First-principles data

Crystal & Symmetry & System & Theory & Remark & Result \\
\hline
(0 1 0)-oriented HfZr$_2$Rh$_2$NiAl$_3$ surface & Amm2, orthorhombic & film 18.2 angstroms in thickness & vdW-DF3-opt1 & doubtful: it includes the strain energy of another functional's geometry & surface energy 2.26 J m⁻² \\
V$_7$Si & I4/mmm, tetragonal & - & hybrid DFT (HSE06) & - & DOS near E$_F$ (about ±0.2 eV) 0.890 states/eV per atom \\
LaYGa$_2$Al$_2$ & P$\bar{3}$m1, trigonal & neutral La-site vacancy (VLa), supercell size: 24 atoms, reference: pure elements & r2SCAN+D3(BJ) & - & E$_f$ 4.59 eV \\
Sc$_2$GeSb$_2$Te$_7$ & P$\bar{3}$m1, trigonal & Bi substitutional on Te (BiTe) (next to 3 Sc), substituted fraction x = 1/21 & r2SCAN0 & - & computed electronic gap between occupied and empty levels 0.000 eV \\
Au5Cu2 & C2/c & (001) surface, 10.9 Å film & hybrid DFT (HSE06) & doubtful: it includes the strain energy of another functional's geometry & surface energy 1.01 J m⁻² \\
Co$_2$NiAgAl$_4$ & Cmmm, orthorhombic & - & DFT (PBEsol) & - & bulk elastic modulus 161 GPa \\
C11b Cr$_2$Al & I4/mmm, tetragonal & Ga substitutional on Al (GaAl), substituted fraction x = 1/9 & DFT (PBEsol) & doubtful: the average over energy may be far from the value at the Fermi level itself, and can even change the other way & DOS near E$_F$ (about ±0.4 eV) 0.777 states/eV per atom \\
(1 1 0)-oriented Mg$_2$NiAg surface & P4/mmm, tetragonal & film 19.5 angstroms in thickness & DFT (PBEsol) & - & WF 4.01 eV \\
antiperovskite Ti$_3$InN & - & Y substitutional on In (YIn), substituted fraction x = 1/8 & MS0 & doubtful: it includes the strain energy of another functional's geometry & substitutional energy 2.03 eV \\
(1 0 0)-oriented YTi$_2$Ga$_2$ surface & I4/mmm, tetragonal & film 4.0 angstroms in thickness & hybrid DFT (HSE06) & - & DOS near E$_F$ (about ±0.2 eV) 0.522 states/eV per atom; DOS spin polarization near E$_F$ 32.13 %; maximum site-projected spin moment 1.194 μ_B \\
LaAuAsH & P3m1, trigonal & - & DFT (PBEsol) & - & atomic volume 18.0 Å3/atom \\
Cr$_4$CoGaS$_8$ & F$\bar{4}$3m, cubic & P substitutional on S (PS) (next to 1 Co and 3 Cr), substituted fraction x = 1/32 & DFT (r2SCAN) & - & substitutional energy 0.70 eV \\